{"compound": "cobalt interstitial in amorphous Al₃O₃N", "system": "defect charge 0, energetically preferred site of each cell, arithmetic mean over cells", "method": "r2SCAN+rVV10 on r2SCAN geometries", "remark": "not checked against measurements; a learned potential made the glass", "solution energy with bulk cobalt as the reference state [eV]": 2.62, "solution energy relative to a free cobalt atom [eV]": -2.27}
{"compound": "V₂AlC", "space_group": "P6₃/mmc, No. 194", "system": "Rh substitutional on C (Rh_C)", "method": "optB86b-vdW on r2SCAN geometries", "remark": "not checked against measurements", "heat of solution of rhodium (references: bulk Rh, diamond-phase carbon) [eV]": 5.14}
{"compound": "MoN", "space_group": "Pnma, No. 62", "system": "Fe substitutional on N (Fe_N)", "method": "optB86b-vdW on r2SCAN geometries", "remark": "not checked against measurements; the perfect host can distort, which makes this less sure", "heat of solution of iron (references: bulk Fe, N₂) [eV]": 4.91}
{"compound": "one extra Zn atom in a BPSG network with three B and two P to every 14 Si", "system": "q = +1 e, Fermi level in mid-gap, arithmetic mean over the global-minimum sites of the cells", "method": "r2SCAN+rVV10 on r2SCAN geometries", "remark": "not checked against measurements; the glass is a bond-switching model", "solution energy with bulk zinc as the reference state [eV]": 1.22, "solution energy relative to a free zinc atom [eV]": -0.46}
{"compound": "non-crystalline Ga₂O₃", "system": "one Kr atom, energetically preferred site in one glass model, centered 0.7 Å from the nearest atom of the unperturbed network, closest approach Kr–O at 2.74 Å", "method": "PBE0-D3(BJ) on r2SCAN+rVV10 geometries", "remark": "not checked against measurements; a learned potential made the glass; bonds of the glass change", "E(host + dissolved gas) − E(host) − E(free gas) [eV]": 1.65}
{"compound": "lanthanum interstitial in amorphous Y₂Si₂O₇", "system": "q = +3 e, Fermi level in mid-gap, arithmetic mean over the global-minimum sites of the cells", "method": "r2SCAN", "remark": "not checked against measurements; a learned potential made the glass", "solution energy with bulk lanthanum as the reference state [eV]": -4.22, "solution energy relative to a free lanthanum atom [eV]": -8.15}
{"compound": "Ta5N6", "space_group": "P63/mcm", "system": "Sc on Ta's site, the lowest of the inequivalent sites", "method": "PBEsol on r2SCAN geometries", "remark": "not checked against measurements", "heat of solution of scandium (references: bulk Sc and bulk Ta) [eV]": -2.52}
{"compound": "MoC", "space_group": "P-6m2", "system": "La on Mo's site", "method": "r2SCAN", "remark": "not checked against measurements", "heat of solution of lanthanum (references: bulk La and bulk Mo) [eV]": 6.13}
{"compound": "an extra Co atom in amorphous AlN", "system": "charge +3, Fermi level at mid-gap, mean over cells' lowest sites", "method": "DD-PBE0 on r2SCAN geometries", "remark": "not checked against measurements; a learned potential made the glass; charge or spin leaves the guest in some cells", "solution energy relative to a free cobalt atom [eV]": -0.31}
{"compound": "AuAl2", "space_group": "Fm-3m", "system": "Fe on Al's site", "method": "r2SCAN", "remark": "not checked against measurements", "heat of solution of iron (references: bulk Fe and bulk Al) [eV]": 1.59}
{"compound": "Ag", "space_group": "Fm3̄m, No. 225", "system": "substitutional Co (Co_Ag)", "method": "PBEsol on r2SCAN geometries", "remark": "not checked against measurements", "E_sol(Co) vs. bulk Co [eV]": 1.51}
{"compound": "ZrN", "space_group": "Fm3̄m, No. 225", "system": "Fe substitutional on N (Fe_N)", "method": "RPBE on r2SCAN geometries", "remark": "not checked against measurements", "heat of solution of iron (references: bulk Fe, N₂) [eV]": 5.38}